Compound & Space group & Method & Re(ε) at 633 nm & Imaginary part of the relative permittivity at 633 nm \\
\hline
AlPtCu$_{2}$ & No. 119 & r2SCAN & -11 & 13 \\
Au$_{9}$Ag$_{2}$Ca$_{3}$ & No. 71 & r2SCAN & -9.6 & 10 \\
Ni$_{4}$ScSi & No. 65 & r2SCAN & -6.3 & 16 \\
Ga$_{2}$Cu$_{2}$Pd & No. 12 & r2SCAN & -10 & 16 \\
Ti$_{4}$GeSbN$_{2}$ & No. 187 & r2SCAN & -0.92 & 20 \\
RuV$_{15}$ & No. 221 & r2SCAN & 3.5 & 24 \\
AgPt$_{2}$B & No. 166 & r2SCAN & -7.4 & 15 \\
PtPd$_{3}$W$_{2}$ & No. 25 & r2SCAN & 6.1 & 28 \\